Relaxed structures from a DFT study of these cases:
- a 2-atom Ni cluster on bare C54-TiSi2(001)
- a single Ni adatom on bare C54-TiSi2(001)
- a 3-atom Ni cluster on bare C54-TiSi2(001)

They can include metastable forms and reference structures, such as a clean host or a free molecule. Learned potentials proposed many of the starting structures, and made any amorphous part.

A slab (NiSi64Ti32), relaxed in r2SCAN+rVV10 with the first 48 atoms held:
97
Lattice="12.5473 0 0 -1.763 12.492 0 0 0 25" pbc="T T F"
Si 4.962 0.254 2
Ti 2.242 0.781 2
Si 12.07 1.307 2
Si 9.447 1.816 2
Ti 6.727 2.342 2
Si 4.008 2.869 2
Si 1.384 3.377 2
Ti 11.212 3.904 2
Si 8.493 4.43 2
Si 5.869 4.938 2
Ti 3.15 5.465 2
Si 0.43 5.992 2
Si 10.354 6.5 2
Ti 7.634 7.027 2
Si 4.915 7.553 2
Si 2.292 8.062 2
Ti -0.428 8.588 2
Si 9.4 9.115 2
Si 6.776 9.623 2
Ti 4.057 10.15 2
Si 1.338 10.676 2
Si -1.286 11.184 2
Ti 8.542 11.711 2
Si 5.822 12.238 2
Ti 0 0 4.127
Si 9.828 0.527 4.127
Si 7.204 1.035 4.127
Ti 4.485 1.562 4.127
Si 1.765 2.088 4.127
Si 11.689 2.596 4.127
Ti 8.97 3.123 4.127
Si 6.25 3.65 4.127
Si 3.627 4.158 4.127
Ti 0.907 4.684 4.127
Si 10.735 5.211 4.127
Si 8.111 5.719 4.127
Ti 5.392 6.246 4.127
Si 2.673 6.773 4.127
Si 0.049 7.281 4.127
Ti 9.877 7.807 4.127
Si 7.158 8.334 4.127
Si 4.534 8.842 4.127
Ti 1.814 9.369 4.127
Si -0.905 9.896 4.127
Si 9.019 10.404 4.127
Ti 6.299 10.93 4.127
Si 3.58 11.457 4.127
Si 0.956 11.965 4.127
Si 3.669 0.469 6.229
Si 8.061 2.068 6.239
Ti 11.641 6.258 6.232
Ti 3.591 7.827 6.236
Ti 0.035 10.911 6.249
Si 7.246 11.94 6.249
Ti 4.54 12.483 6.239
Ti 10.796 1.553 6.346
Si -0.031 3.72 6.326
Si 9.86 4.184 6.251
Ti 7.135 4.71 6.338
Si 1.839 5.747 6.262
Si 8.904 6.798 6.264
Si 6.289 7.346 6.27
Si 0.844 8.395 6.286
Si 10.815 8.806 6.269
Ti 8.09 9.364 6.261
Si 5.363 9.94 6.271
Si 2.775 10.358 6.262
Si 9.874 11.402 6.268
Si 0.922 0.963 6.366
Si 5.429 2.538 6.357
Ti 2.691 3.125 6.422
Si 4.417 5.26 6.352
Ti 8.725 0.809 8.346
Si 2.667 1.081 8.282
Si 11.559 0.032 8.4
Ti 0.363 2.334 8.434
Si 7.697 3.148 8.362
Si 10.24 3.074 8.358
Ti 5.128 3.969 8.426
Si 1.758 4.661 8.429
Ti 9.256 5.453 8.38
Si 6.545 6.262 8.417
Ti 1.235 7.104 8.396
Si 11.092 7.454 8.39
Si 8.471 7.984 8.39
Ti 5.778 8.719 8.397
Si 3.042 9.031 8.407
Si 0.538 9.703 8.415
Ti 10.241 9.975 8.422
Si 7.669 10.764 8.359
Si 5.189 11.381 8.44
Ti 2.481 11.631 8.394
Si 5.947 1.189 8.514
Si -0.643 5.102 8.509
Si 3.944 6.634 8.479
Ni -0.528 11.858 8.496
Si 2.911 3.038 9.485

A slab (NiSi64Ti32, net moment 1.5 μB), relaxed in r2SCAN+rVV10 with the first 48 atoms held:
97
Lattice="12.5473 0 0 -1.763 12.492 0 0 0 25" pbc="T T F"
Si 4.962 0.254 2
Ti 2.242 0.781 2
Si 12.07 1.307 2
Si 9.447 1.816 2
Ti 6.727 2.342 2
Si 4.008 2.869 2
Si 1.384 3.377 2
Ti 11.212 3.904 2
Si 8.493 4.43 2
Si 5.869 4.938 2
Ti 3.15 5.465 2
Si 0.43 5.992 2
Si 10.354 6.5 2
Ti 7.634 7.027 2
Si 4.915 7.553 2
Si 2.292 8.062 2
Ti -0.428 8.588 2
Si 9.4 9.115 2
Si 6.776 9.623 2
Ti 4.057 10.15 2
Si 1.338 10.676 2
Si -1.286 11.184 2
Ti 8.542 11.711 2
Si 5.822 12.238 2
Ti 0 0 4.127
Si 9.828 0.527 4.127
Si 7.204 1.035 4.127
Ti 4.485 1.562 4.127
Si 1.765 2.088 4.127
Si 11.689 2.596 4.127
Ti 8.97 3.123 4.127
Si 6.25 3.65 4.127
Si 3.627 4.158 4.127
Ti 0.907 4.684 4.127
Si 10.735 5.211 4.127
Si 8.111 5.719 4.127
Ti 5.392 6.246 4.127
Si 2.673 6.773 4.127
Si 0.049 7.281 4.127
Ti 9.877 7.807 4.127
Si 7.158 8.334 4.127
Si 4.534 8.842 4.127
Ti 1.814 9.369 4.127
Si -0.905 9.896 4.127
Si 9.019 10.404 4.127
Ti 6.299 10.93 4.127
Si 3.58 11.457 4.127
Si 0.956 11.965 4.127
Ti 6.252 0.007 6.221
Ti 10.764 1.579 6.238
Si 9.934 4.104 6.243
Ti 7.204 4.646 6.23
Ti 11.65 6.244 6.24
Si 2.722 10.445 6.24
Si 3.525 0.57 6.259
Si 0.9 1.1 6.267
Si 8.006 2.113 6.275
Si 5.441 2.553 6.274
Ti 2.697 3.119 6.252
Si -0.037 3.725 6.288
Si 4.515 5.127 6.261
Si 1.873 5.676 6.267
Si 8.892 6.723 6.251
Ti 3.639 7.789 6.334
Si 0.915 8.309 6.286
Si 10.819 8.819 6.341
Si 5.36 9.948 6.343
Ti -0.013 10.962 6.345
Si 9.805 11.531 6.326
Si 7.19 12 6.259
Si 6.36 7.212 6.373
Ti 8.094 9.344 6.441
Si 9.424 7.795 8.321
Ti 2.081 11.723 8.348
Si 1.189 0.005 8.404
Ti 8.36 0.82 8.412
Si 5.677 1.14 8.412
Si 3.121 1.807 8.403
Ti 0.389 2.481 8.377
Si 7.727 3.469 8.437
Ti 5.009 3.772 8.425
Si 2.341 4.459 8.384
Si -0.123 5.17 8.416
Ti 9.601 5.326 8.354
Si 4.306 6.22 8.404
Ti 1.746 7.08 8.401
Ni -0.893 7.484 8.386
Ti 5.619 8.535 8.432
Si 0.466 9.371 8.404
Si 3.047 9.381 8.386
Ti 10.384 10.218 8.431
Si 11.189 0.429 8.506
Si 10.18 2.715 8.456
Si 6.895 5.832 8.508
Si 7.761 11.101 8.454
Si 4.822 11.295 8.475
Si 7.939 9.113 9.497

A slab (NiSi64Ti32), relaxed in RPBE with the first 48 atoms held:
97
Lattice="12.5473 0 0 -1.763 12.492 0 0 0 25" pbc="T T F"
Si 4.962 0.254 2
Ti 2.242 0.781 2
Si 12.07 1.307 2
Si 9.447 1.816 2
Ti 6.727 2.342 2
Si 4.008 2.869 2
Si 1.384 3.377 2
Ti 11.212 3.904 2
Si 8.493 4.43 2
Si 5.869 4.938 2
Ti 3.15 5.465 2
Si 0.43 5.992 2
Si 10.354 6.5 2
Ti 7.634 7.027 2
Si 4.915 7.553 2
Si 2.292 8.062 2
Ti -0.428 8.588 2
Si 9.4 9.115 2
Si 6.776 9.623 2
Ti 4.057 10.15 2
Si 1.338 10.676 2
Si -1.286 11.184 2
Ti 8.542 11.711 2
Si 5.822 12.238 2
Ti 0 0 4.127
Si 9.828 0.527 4.127
Si 7.204 1.035 4.127
Ti 4.485 1.562 4.127
Si 1.765 2.088 4.127
Si 11.689 2.596 4.127
Ti 8.97 3.123 4.127
Si 6.25 3.65 4.127
Si 3.627 4.158 4.127
Ti 0.907 4.684 4.127
Si 10.735 5.211 4.127
Si 8.111 5.719 4.127
Ti 5.392 6.246 4.127
Si 2.673 6.773 4.127
Si 0.049 7.281 4.127
Ti 9.877 7.807 4.127
Si 7.158 8.334 4.127
Si 4.534 8.842 4.127
Ti 1.814 9.369 4.127
Si -0.905 9.896 4.127
Si 9.019 10.404 4.127
Ti 6.299 10.93 4.127
Si 3.58 11.457 4.127
Si 0.956 11.965 4.127
Si 3.647 0.479 6.272
Si 8.051 2.076 6.285
Si 9.872 4.178 6.296
Si 1.831 5.754 6.292
Ti 11.643 6.26 6.268
Si 8.907 6.798 6.311
Si 6.3 7.327 6.312
Ti 3.594 7.822 6.269
Si 0.843 8.397 6.319
Si 10.808 8.814 6.307
Ti 8.088 9.363 6.287
Si 5.364 9.927 6.313
Si 2.774 10.361 6.294
Ti 0.025 10.921 6.283
Si 9.853 11.415 6.303
Si 7.252 11.937 6.297
Ti 4.539 12.483 6.275
Si 0.936 0.968 6.421
Ti 10.788 1.554 6.371
Si 5.42 2.545 6.385
Si -0.03 3.712 6.366
Ti 7.141 4.702 6.359
Si 4.425 5.256 6.382
Ti 2.699 3.124 6.455
Ti 8.698 0.799 8.429
Si 2.774 1.186 8.393
Si 10.254 3.05 8.432
Si 7.676 3.183 8.431
Si 7.664 10.719 8.444
Si 11.579 0.073 8.464
Si 5.883 1.209 8.548
Ti 0.398 2.361 8.531
Ti 5.054 3.943 8.519
Si 1.932 4.689 8.498
Si -0.567 5.083 8.547
Ti 9.289 5.461 8.467
Si 6.569 6.197 8.48
Si 3.953 6.613 8.535
Ti 1.25 7.112 8.461
Si 11.112 7.472 8.454
Si 8.466 8.021 8.472
Ti 5.784 8.687 8.482
Si 3.064 9.039 8.457
Si 0.51 9.703 8.48
Ti 10.257 10.009 8.491
Si 5.154 11.344 8.489
Ti 2.46 11.624 8.463
Ni -0.464 11.925 8.615
Si 2.866 3.057 9.779

A slab (Ni2Si64Ti32), relaxed in r2SCAN+rVV10 with the first 48 atoms held:
98
Lattice="12.5473 0 0 -1.763 12.492 0 0 0 25" pbc="T T F"
Si 4.962 0.254 2
Ti 2.242 0.781 2
Si 12.07 1.307 2
Si 9.447 1.816 2
Ti 6.727 2.342 2
Si 4.008 2.869 2
Si 1.384 3.377 2
Ti 11.212 3.904 2
Si 8.493 4.43 2
Si 5.869 4.938 2
Ti 3.15 5.465 2
Si 0.43 5.992 2
Si 10.354 6.5 2
Ti 7.634 7.027 2
Si 4.915 7.553 2
Si 2.292 8.062 2
Ti -0.428 8.588 2
Si 9.4 9.115 2
Si 6.776 9.623 2
Ti 4.057 10.15 2
Si 1.338 10.676 2
Si -1.286 11.184 2
Ti 8.542 11.711 2
Si 5.822 12.238 2
Ti 0 0 4.127
Si 9.828 0.527 4.127
Si 7.204 1.035 4.127
Ti 4.485 1.562 4.127
Si 1.765 2.088 4.127
Si 11.689 2.596 4.127
Ti 8.97 3.123 4.127
Si 6.25 3.65 4.127
Si 3.627 4.158 4.127
Ti 0.907 4.684 4.127
Si 10.735 5.211 4.127
Si 8.111 5.719 4.127
Ti 5.392 6.246 4.127
Si 2.673 6.773 4.127
Si 0.049 7.281 4.127
Ti 9.877 7.807 4.127
Si 7.158 8.334 4.127
Si 4.534 8.842 4.127
Ti 1.814 9.369 4.127
Si -0.905 9.896 4.127
Si 9.019 10.404 4.127
Ti 6.299 10.93 4.127
Si 3.58 11.457 4.127
Si 0.956 11.965 4.127
Si 5.424 2.591 6.246
Si 9.933 4.14 6.23
Ti 7.198 4.682 6.218
Si 4.48 5.178 6.239
Ti -0.845 6.211 6.217
Si 9.906 11.344 6.214
Si 7.17 12.115 6.225
Si 3.495 0.58 6.323
Si 0.98 1.083 6.272
Si 8.026 2.136 6.29
Ti 2.679 3.134 6.25
Si -0.039 3.656 6.296
Si 1.865 5.683 6.292
Si 8.938 6.787 6.271
Si 6.359 7.245 6.281
Ti 3.628 7.784 6.301
Si 0.919 8.311 6.27
Si 10.827 8.755 6.265
Si 5.34 9.86 6.269
Si 2.734 10.423 6.303
Ti 0.003 10.935 6.346
Ti 10.783 1.536 6.375
Ti 8.099 9.37 6.391
Ti 4.522 12.465 6.397
Ni 8.572 11.791 7.971
Si -1.605 12.437 8.246
Si 4.053 6.288 8.331
Si 6.322 10.91 8.253
Si 5.642 1.489 8.4
Si 10.26 3.063 8.383
Si 7.625 3.486 8.398
Ti 4.973 3.914 8.384
Si 2.329 4.418 8.431
Si -0.412 5.018 8.424
Ti 9.43 5.431 8.365
Si 6.745 5.956 8.373
Ti 1.424 7.003 8.4
Si 11.286 7.394 8.407
Ti 5.694 8.408 8.434
Si 3.183 9.332 8.43
Si 0.67 9.472 8.374
Ti 10.507 9.997 8.4
Ti 2.114 11.754 8.418
Ti 8.371 0.953 8.49
Si 3.127 1.927 8.492
Ti 0.496 2.462 8.47
Si 8.706 7.786 8.515
Ni 7.988 9.704 8.989
Si 10.881 1.057 9.333
Si 4.475 11.934 9.283

A slab (Ni2Si64Ti32), relaxed in r2SCAN+rVV10 with the first 48 atoms held:
98
Lattice="12.5473 0 0 -1.763 12.492 0 0 0 25" pbc="T T F"
Si 4.962 0.254 2
Ti 2.242 0.781 2
Si 12.07 1.307 2
Si 9.447 1.816 2
Ti 6.727 2.342 2
Si 4.008 2.869 2
Si 1.384 3.377 2
Ti 11.212 3.904 2
Si 8.493 4.43 2
Si 5.869 4.938 2
Ti 3.15 5.465 2
Si 0.43 5.992 2
Si 10.354 6.5 2
Ti 7.634 7.027 2
Si 4.915 7.553 2
Si 2.292 8.062 2
Ti -0.428 8.588 2
Si 9.4 9.115 2
Si 6.776 9.623 2
Ti 4.057 10.15 2
Si 1.338 10.676 2
Si -1.286 11.184 2
Ti 8.542 11.711 2
Si 5.822 12.238 2
Ti 0 0 4.127
Si 9.828 0.527 4.127
Si 7.204 1.035 4.127
Ti 4.485 1.562 4.127
Si 1.765 2.088 4.127
Si 11.689 2.596 4.127
Ti 8.97 3.123 4.127
Si 6.25 3.65 4.127
Si 3.627 4.158 4.127
Ti 0.907 4.684 4.127
Si 10.735 5.211 4.127
Si 8.111 5.719 4.127
Ti 5.392 6.246 4.127
Si 2.673 6.773 4.127
Si 0.049 7.281 4.127
Ti 9.877 7.807 4.127
Si 7.158 8.334 4.127
Si 4.534 8.842 4.127
Ti 1.814 9.369 4.127
Si -0.905 9.896 4.127
Si 9.019 10.404 4.127
Ti 6.299 10.93 4.127
Si 3.58 11.457 4.127
Si 0.956 11.965 4.127
Ti 10.791 1.524 6.234
Si 8.062 2.065 6.24
Si 4.536 5.176 6.247
Si 1.726 5.874 6.19
Si 5.365 9.878 6.245
Ti 0.033 10.925 6.217
Si 7.229 11.974 6.237
Si 3.553 0.549 6.298
Si 0.972 0.99 6.283
Si 5.401 2.59 6.269
Si -0.057 3.592 6.284
Si 9.963 4.082 6.348
Ti 7.192 4.676 6.327
Si 8.976 6.745 6.275
Si 6.332 7.282 6.272
Ti 3.597 7.806 6.323
Si 0.858 8.394 6.302
Si 10.787 8.848 6.261
Ti 8.097 9.366 6.29
Si 2.77 10.361 6.264
Si 9.849 11.487 6.284
Ti 4.519 12.473 6.272
Ti 2.698 3.136 6.39
Ti 11.669 6.208 6.418
Ni 3.062 5.48 7.907
Si 0.858 4.664 8.269
Si 7.621 10.834 8.324
Si 5.03 11.074 8.334
Si 11.035 0.279 8.447
Ti 8.423 0.736 8.389
Si 5.821 1.396 8.353
Si 7.795 3.198 8.351
Ti 5.084 3.943 8.421
Ti 9.351 5.395 8.425
Si 6.585 6.168 8.41
Si 11.164 7.824 8.429
Si 8.585 7.9 8.372
Ti 5.989 8.674 8.402
Ti 10.275 10.21 8.383
Ti 2.347 11.667 8.371
Si -0.316 12.126 8.428
Ti 0.387 2.095 8.464
Si 10.326 2.676 8.513
Ti 1.33 7.224 8.487
Si 3.217 9.208 8.457
Si 0.432 9.778 8.451
Si 3.32 1.546 8.552
Ni 2.559 3.464 9.001
Si 4.11 7.086 8.966
Si 11.709 5.802 9.391

A slab (Ni2Si64Ti32), relaxed in RPBE with the first 48 atoms held:
98
Lattice="12.5473 0 0 -1.763 12.492 0 0 0 25" pbc="T T F"
Si 4.962 0.254 2
Ti 2.242 0.781 2
Si 12.07 1.307 2
Si 9.447 1.816 2
Ti 6.727 2.342 2
Si 4.008 2.869 2
Si 1.384 3.377 2
Ti 11.212 3.904 2
Si 8.493 4.43 2
Si 5.869 4.938 2
Ti 3.15 5.465 2
Si 0.43 5.992 2
Si 10.354 6.5 2
Ti 7.634 7.027 2
Si 4.915 7.553 2
Si 2.292 8.062 2
Ti -0.428 8.588 2
Si 9.4 9.115 2
Si 6.776 9.623 2
Ti 4.057 10.15 2
Si 1.338 10.676 2
Si -1.286 11.184 2
Ti 8.542 11.711 2
Si 5.822 12.238 2
Ti 0 0 4.127
Si 9.828 0.527 4.127
Si 7.204 1.035 4.127
Ti 4.485 1.562 4.127
Si 1.765 2.088 4.127
Si 11.689 2.596 4.127
Ti 8.97 3.123 4.127
Si 6.25 3.65 4.127
Si 3.627 4.158 4.127
Ti 0.907 4.684 4.127
Si 10.735 5.211 4.127
Si 8.111 5.719 4.127
Ti 5.392 6.246 4.127
Si 2.673 6.773 4.127
Si 0.049 7.281 4.127
Ti 9.877 7.807 4.127
Si 7.158 8.334 4.127
Si 4.534 8.842 4.127
Ti 1.814 9.369 4.127
Si -0.905 9.896 4.127
Si 9.019 10.404 4.127
Ti 6.299 10.93 4.127
Si 3.58 11.457 4.127
Si 0.956 11.965 4.127
Ti 7.194 4.684 6.249
Si 0.976 1.079 6.307
Si 8.026 2.138 6.333
Si 5.42 2.592 6.287
Ti 2.68 3.137 6.281
Si -0.036 3.657 6.334
Si 9.932 4.138 6.268
Si 4.472 5.191 6.284
Si 1.862 5.689 6.327
Ti -0.851 6.215 6.253
Si 8.937 6.788 6.307
Si 6.357 7.245 6.321
Ti 3.625 7.788 6.32
Si 0.914 8.312 6.307
Si 10.827 8.76 6.304
Si 5.336 9.86 6.306
Si 2.738 10.417 6.343
Si 9.916 11.348 6.253
Si 7.171 12.106 6.259
Si 3.505 0.573 6.353
Ti 10.782 1.536 6.406
Ti 8.094 9.376 6.425
Ti 0.01 10.931 6.372
Ti 4.518 12.461 6.44
Ni 8.578 11.789 8.046
Si 6.299 10.904 8.322
Si -1.53 12.427 8.339
Ti 9.438 5.433 8.437
Si 6.757 5.936 8.449
Si 4.034 6.328 8.407
Si 0.655 9.472 8.439
Si 5.64 1.486 8.472
Si 3.109 1.899 8.536
Ti 0.5 2.463 8.549
Si 10.256 3.045 8.451
Si 7.612 3.5 8.476
Ti 4.957 3.921 8.46
Si 2.31 4.426 8.488
Si -0.404 5.019 8.49
Ti 1.414 7.004 8.479
Si 11.28 7.406 8.472
Ti 5.697 8.399 8.519
Si 3.197 9.317 8.495
Ti 10.499 9.992 8.484
Ti 2.091 11.748 8.488
Ti 8.373 0.958 8.573
Si 8.676 7.796 8.571
Ni 7.964 9.715 9.191
Si 4.458 11.927 9.416
Si 10.905 1.044 9.456

A slab (Ni3Si64Ti32), relaxed in r2SCAN+rVV10 with the first 48 atoms held:
99
Lattice="12.5473 0 0 -1.763 12.492 0 0 0 25" pbc="T T F"
Si 4.962 0.254 2
Ti 2.242 0.781 2
Si 12.07 1.307 2
Si 9.447 1.816 2
Ti 6.727 2.342 2
Si 4.008 2.869 2
Si 1.384 3.377 2
Ti 11.212 3.904 2
Si 8.493 4.43 2
Si 5.869 4.938 2
Ti 3.15 5.465 2
Si 0.43 5.992 2
Si 10.354 6.5 2
Ti 7.634 7.027 2
Si 4.915 7.553 2
Si 2.292 8.062 2
Ti -0.428 8.588 2
Si 9.4 9.115 2
Si 6.776 9.623 2
Ti 4.057 10.15 2
Si 1.338 10.676 2
Si -1.286 11.184 2
Ti 8.542 11.711 2
Si 5.822 12.238 2
Ti 0 0 4.127
Si 9.828 0.527 4.127
Si 7.204 1.035 4.127
Ti 4.485 1.562 4.127
Si 1.765 2.088 4.127
Si 11.689 2.596 4.127
Ti 8.97 3.123 4.127
Si 6.25 3.65 4.127
Si 3.627 4.158 4.127
Ti 0.907 4.684 4.127
Si 10.735 5.211 4.127
Si 8.111 5.719 4.127
Ti 5.392 6.246 4.127
Si 2.673 6.773 4.127
Si 0.049 7.281 4.127
Ti 9.877 7.807 4.127
Si 7.158 8.334 4.127
Si 4.534 8.842 4.127
Ti 1.814 9.369 4.127
Si -0.905 9.896 4.127
Si 9.019 10.404 4.127
Ti 6.299 10.93 4.127
Si 3.58 11.457 4.127
Si 0.956 11.965 4.127
Ti 6.263 0.015 6.219
Si 4.568 5.118 6.232
Si 1.738 5.755 6.237
Si 9.069 6.726 6.239
Si 6.181 7.501 6.206
Si 7.224 11.96 6.231
Si 3.55 0.543 6.265
Si 0.961 1.025 6.252
Ti 10.78 1.526 6.255
Si 8.03 2.127 6.287
Si 5.445 2.572 6.296
Ti 2.729 3.111 6.322
Si 0.011 3.605 6.269
Si 9.915 4.106 6.263
Ti -0.874 6.23 6.322
Si 0.878 8.341 6.271
Si 10.786 8.858 6.28
Si 5.32 9.972 6.303
Si 2.74 10.386 6.268
Ti 0.026 10.932 6.27
Si 9.857 11.44 6.266
Ti 7.194 4.68 6.395
Ti 3.581 7.802 6.382
Ti 8.072 9.354 6.36
Ni 3.145 5.467 7.912
Ni 5.446 6.359 8.003
Si 7.65 7.051 8.156
Si 11.214 0.157 8.349
Si 10.315 2.898 8.343
Ti 8.563 0.781 8.354
Si 5.872 1.248 8.417
Si 3.147 1.684 8.436
Ti 0.358 2.22 8.42
Si -0.221 4.732 8.372
Ti 9.68 5.432 8.426
Ti 1.198 7.013 8.439
Si 10.98 7.72 8.379
Si 0.418 9.525 8.377
Ti 10.391 10.216 8.442
Si 7.55 10.877 8.37
Si 4.928 11.369 8.437
Ti 2.249 11.712 8.385
Si -0.437 12.311 8.352
Si 7.794 3.122 8.543
Ti 4.922 3.777 8.482
Ti 5.769 8.848 8.53
Si 2.903 9.238 8.454
Si 2.214 3.793 8.973
Ni 7.136 5.067 8.979
Si 3.759 7.242 9.205
Si 8.341 8.948 9.351

A slab (Ni3Si64Ti32), relaxed in RPBE with the first 48 atoms held:
99
Lattice="12.5473 0 0 -1.763 12.492 0 0 0 25" pbc="T T F"
Si 4.962 0.254 2
Ti 2.242 0.781 2
Si 12.07 1.307 2
Si 9.447 1.816 2
Ti 6.727 2.342 2
Si 4.008 2.869 2
Si 1.384 3.377 2
Ti 11.212 3.904 2
Si 8.493 4.43 2
Si 5.869 4.938 2
Ti 3.15 5.465 2
Si 0.43 5.992 2
Si 10.354 6.5 2
Ti 7.634 7.027 2
Si 4.915 7.553 2
Si 2.292 8.062 2
Ti -0.428 8.588 2
Si 9.4 9.115 2
Si 6.776 9.623 2
Ti 4.057 10.15 2
Si 1.338 10.676 2
Si -1.286 11.184 2
Ti 8.542 11.711 2
Si 5.822 12.238 2
Ti 0 0 4.127
Si 9.828 0.527 4.127
Si 7.204 1.035 4.127
Ti 4.485 1.562 4.127
Si 1.765 2.088 4.127
Si 11.689 2.596 4.127
Ti 8.97 3.123 4.127
Si 6.25 3.65 4.127
Si 3.627 4.158 4.127
Ti 0.907 4.684 4.127
Si 10.735 5.211 4.127
Si 8.111 5.719 4.127
Ti 5.392 6.246 4.127
Si 2.673 6.773 4.127
Si 0.049 7.281 4.127
Ti 9.877 7.807 4.127
Si 7.158 8.334 4.127
Si 4.534 8.842 4.127
Ti 1.814 9.369 4.127
Si -0.905 9.896 4.127
Si 9.019 10.404 4.127
Ti 6.299 10.93 4.127
Si 3.58 11.457 4.127
Si 0.956 11.965 4.127
Ti 6.265 0.012 6.251
Si 3.55 0.546 6.298
Si 0.962 1.02 6.304
Ti 10.78 1.525 6.265
Si 8.03 2.121 6.318
Si 5.442 2.577 6.333
Si 0.003 3.6 6.311
Si 9.928 4.086 6.315
Si 4.573 5.127 6.274
Si 1.722 5.764 6.28
Si 9.058 6.721 6.277
Si 6.21 7.454 6.251
Si 0.863 8.357 6.322
Si 10.794 8.868 6.32
Si 5.333 9.957 6.342
Si 2.743 10.386 6.3
Ti 0.023 10.937 6.285
Si 9.847 11.457 6.321
Si 7.231 11.957 6.269
Ti 2.725 3.124 6.362
Ti 7.197 4.689 6.43
Ti 11.662 6.235 6.353
Ti 3.585 7.797 6.425
Ti 8.081 9.347 6.398
Ni 3.136 5.477 7.99
Ni 5.458 6.353 8.112
Si 7.693 7.049 8.255
Si 11.173 0.231 8.448
Ti 8.53 0.768 8.435
Si 10.325 2.807 8.437
Si -0.171 4.749 8.433
Si 10.916 7.725 8.445
Si 7.579 10.87 8.435
Si -0.41 12.26 8.437
Si 5.862 1.247 8.476
Si 3.16 1.686 8.489
Ti 0.368 2.212 8.508
Ti 9.703 5.409 8.506
Ti 1.176 7.043 8.526
Si 2.951 9.261 8.512
Si 0.427 9.599 8.455
Ti 10.386 10.242 8.524
Si 4.912 11.342 8.488
Ti 2.257 11.721 8.459
Si 7.792 3.136 8.595
Ti 4.945 3.778 8.558
Ti 5.799 8.836 8.607
Si 2.23 3.791 9.116
Ni 7.168 5.081 9.211
Si 3.751 7.248 9.345
Si 8.358 8.957 9.504
